reaction cyclo[C(CH2CH3)CH2CH2CHCH]* → EtCpH* + H* on Ru(10-11), EtCpH: 1-ethylcyclopentadiene
functional: optB88-vdW//rev-vdW-DF2
remark: not checked against measurements
reaction energy relative to isolated adsorbed species, without coadsorbate interactions: -0.49 eV

bare Mo(110), reaction MoO2Br2 → MoO2Br* + Br* at a full inhibitor layer of (dimethylamino)trimethylsilane (bound by SiMe3(NMe2) → SiC5H14N* + ½ H2; 2.0 per nm²), less one molecule per cell,, 1.54 nm² cell
functional: r2SCAN+rVV10
remark: not checked against measurements; other bonds change too
final-state energy with products adsorbed, relative to reactants at infinite separation: -5.96 eV